DFT-r2SCAN gives Ca4NiPt (C2/c, no. 15) a magnetization of 0.010 T and an electron spin polarisation at εF of -4 %.

DFT-r2SCAN gives Ba3Pd7Ga2 (R-3m, no. 166) a mean Bader atomic volume of barium of 24.2 Å³, a mean Bader atomic volume of palladium of 21.1 Å³ and a mean Bader atomic volume of gallium of 13.7 Å³.

DFT-r2SCAN gives MnPd4PtP (P4/mmm, no. 123) a Mn-site Vzz of 0.73 ×10²¹ V/m², a (Vxx − Vyy)/Vzz at the Mn site of 0.00, an unsigned quadrupole coupling constant (QCC) of Mn of 5.82 MHz, a highest-frequency Mn NQR line of 1.75 MHz, a P-site Vzz of 1.00 ×10²¹ V/m² and a (Vxx − Vyy)/Vzz at the P site of 0.00.

DFT-r2SCAN predicts that Cu2ZrSb2O4Se2 (I4/mmm, no. 139) has a CIE L* of 66, a color coordinate a* of 4, a b* coordinate in CIELAB colour space of 4 and a CIELAB chroma C* of 5.

r2SCAN+U gives Mg2InWO6 (P1, no. 1) an In-site Vzz of 7.65 ×10²¹ V/m², a (Vxx − Vyy)/Vzz at the In site of 0.32, an unsigned quadrupole coupling constant (QCC) of In of 143 MHz, a highest-frequency In NQR line of 23.6 MHz, a W-site Vzz of 14.7 ×10²¹ V/m² and a (Vxx − Vyy)/Vzz at the W site of 0.12.

r2SCAN+rVV10 gives C16H22Ce2O14P4 (P-1, no. 2) an E(VB) − E(VB−1) in the spin channel of the valence-band maximum of 0.00 eV and an energy spacing ΔE between the α- and β-spin valence-band tops of 2.38 eV.

r2SCAN+rVV10 gives C6H5IN2O2 (P-1, no. 2) a stiffness coefficient c11 of 22.6 GPa, a stiffness coefficient c12 of 9.1 GPa, a stiffness coefficient c13 of 19.0 GPa, a stiffness coefficient c22 of 17.9 GPa, a stiffness coefficient c23 of 8.0 GPa and a stiffness coefficient c33 of 41.7 GPa.

r2SCAN+rVV10 gives Rb3UTe4 (P2/c, no. 13) an electron DOS effective mass of 8.3 m₀, an effective DOS Nc (T = 300 K) of 6e+20 cm^-3, a ΔE to next CB (same spin) of 0.00 eV, a hole eff. mass of 10 m₀, a hole DOS effective mass of 8.4 m₀ and a valence band effective density of states Nv at 300 K of 6.1e+20 cm^-3.